First-principles data

Q: What does hybrid DFT (HSE06) give for Ni3AgCu2Al8 in Pm?
A: The volume per atom is 13.8 Å³/atom.